First-principles data

Task: estimate the PBEsol ΔSCF on r2SCAN geometries result for a fluorine atom occupying an oxygen lattice site complexed with a chlorine atom occupying an oxygen lattice site in sapphire (Al2O3) (charge 0, atom: Cl with 4 Al at 2.18 to 2.34 Å, 9 O at 2.65 to 2.81 Å and 1 F at 2.67 Å, part of the defect) (remark: such values missed their lab check, which had only other elements).
Answer: Cl 2p binding energy minus that of chlorine substituting for oxygen in charge state +1 -0.56 eV